We ran HSE06 on GeSeS [I212121] and found that its calculated band gap is 2.71 eV.

We ran r2SCAN on SrPbGeO₅ [No. 2] and found that its density is 6.47 g/cm³, its energy above competing phases is -15 meV/atom and its cohesive energy is 4.79 eV/atom.

We ran r2SCAN on Ca₃Al₃N₅ [No. 2] and found that its lattice thermal conductivity in r2SCAN at 300 K in the best direction is 6.49 W/(m K).

When a (311̄) slab of Zr₂Ta₂C₃ [No. 12] is calculated with r2SCAN, the work function is 3.79 eV.

When Nd2O2S [P-3m1] is calculated with HSE06, the density is 6.31 g/cm³ and the energy above competing phases is -119 meV/atom. Experiment gives it a density of 6.22 g/cm³.

When ordered Hf₂.₅Zr₀.₅C₂ [No. 12] is calculated with r2SCAN, the net moment is 0.00 μB per atom.

We ran r2SCAN on Cu₇Ge [No. 225] and found that its density is 9.05 g/cm³, its energy above competing phases is 11 meV/atom, its cohesive energy is 3.88 eV/atom and its states at Fermi level is 0.23 per eV per atom.

When the (001) surface of MgIn2Te4 [I-4] is calculated with r2SCAN, the surface energy is 0.47 J/m².

We ran r2SCAN on Cu₂FeGeS₄ [No. 31] and found that its energy of formation is -0.46 eV per atom.

We ran Boltzmann equation in the hybrid HSE06, with Zr's mass set to 178.5 on barium zirconium borate [No. 167] (temperature: 300, mass of: Zr, mass: 178.5) and found that its share of the lattice thermal conductivity that is tunnelling between modes at 300 K by the Boltzmann equation in HSE06, with one element's mass changed is 14.90 %, its share of the heat-carrying phonons' scattering that is by four-phonon collisions at 300 K by the Boltzmann equation in HSE06, with one element's mass changed is 27.0 %, its free path beyond which half of the heat is carried at 300 K by the Boltzmann equation in HSE06, with one element's mass changed is 8.9 nm, its lattice thermal conductivity along a at 300 K by the Boltzmann equation in HSE06, with one element's mass changed is 2.37 W/(m K), its lattice thermal conductivity along b at 300 K by the Boltzmann equation in HSE06, with one element's mass changed is 2.37 W/(m K) and its lattice thermal conductivity along c at 300 K by the Boltzmann equation in HSE06, with one element's mass changed is 1.85 W/(m K).

We ran r²SCAN+DMFT at 600 K with no U on the anions on Ti₃WN₄ [No. 221] and found that its weight of the conductivity under 0.5 eV by DMFT, as a share of the bands' is 90 %, its daylight transmittance of a metal's 10 nm film by DMFT is 52 %, its solar absorptance of a flat surface by DMFT is 18.3 %, its absorption coefficient at 5000 nm by DMFT is 79.0 per μm, its reflectance at 5000 nm by DMFT is 97 % and its paramagnet's gap in DMFT's optics is 0.0 eV.

When magnesium boron nitride [No. 185] (temperature: 900, bands: hse06, carriers: holes, doping: 19) is calculated with strained cells' stresses (r²SCAN), the longitudinal modulus, as AMSET was given it is 165 GPa.